Simulation summary

crystal & space group & method & remark & bulk over shear modulus & longitudinal sound speed [km/s] & transverse sound speed [km/s] & mean sound speed [km/s] & Debye temperature [K] & minimum lattice thermal conductivity [W/(m K)] \\
\hline
hexagonal Bi$_{3}$PdZr$_{5}$ & P6$_{3}$/mcm & r2SCAN & metallic, and in good metals electrons carry most of the heat & 2.13 & 4.30 & 2.31 & 2.58 & 273 & 0.63 \\
tetragonal NSc$_{3}$Si & P4/mbm & r2SCAN & metallic, and in good metals electrons carry most of the heat & 1.59 & 7.93 & 4.64 & 5.14 & 603 & 1.5 \\
HfTiCoIr & F-43m & r2SCAN & metallic, and in good metals electrons carry most of the heat & 2.46 & 4.81 & 2.47 & 2.77 & 330 & 0.87 \\
MgVBO4 & Cmcm & r2SCAN+U & - & 2.43 & 9.06 & 4.67 & 5.23 & 750 & 2.4 \\
C6H16N2O10Te2V2 & P-1 & r2SCAN+rVV10 & - & 1.86 & 4.26 & 2.38 & 2.65 & 369 & 1.1 \\
cubic PdRh$_{2}$Se$_{4}$ & Fd$\bar{3}$m & r2SCAN & metallic, and in good metals electrons carry most of the heat & 4.58 & 4.33 & 1.78 & 2.01 & 221 & 0.59 \\
tetragonal Cl$_{10}$Mn$_{3}$Rb$_{4}$ & I4/mmm & r2SCAN+U+rVV10 & - & 2.18 & 3.99 & 2.13 & 2.38 & 236 & 0.51 \\
tetragonal Bi$_{2}$Cu$_{2}$HfO$_{4}$S$_{2}$ & I4/mmm & r2SCAN & - & 2.22 & 4.73 & 2.51 & 2.80 & 343 & 0.91 \\
tetragonal AgAu$_{6}$Pt & P4/mmm & r2SCAN & metallic, and in good metals electrons carry most of the heat & 5.85 & 3.30 & 1.23 & 1.40 & 161 & 0.48 \\
hexagonal La$_{3}$Si$_{7}$Sr$_{2}$ & P$\bar{6}$2m & r2SCAN & metallic, and in good metals electrons carry most of the heat & 2.05 & 4.92 & 2.67 & 2.98 & 304 & 0.67 \\
AgCu3O4 & P42/m & r2SCAN & - & 7.01 & 4.97 & 1.72 & 1.96 & 260 & 0.93 \\
monoclinic PZnZr$_{2}$ & P2$_{1}$/m & r2SCAN & metallic, and in good metals electrons carry most of the heat & 1.60 & 6.20 & 3.62 & 4.01 & 460 & 1.1 \\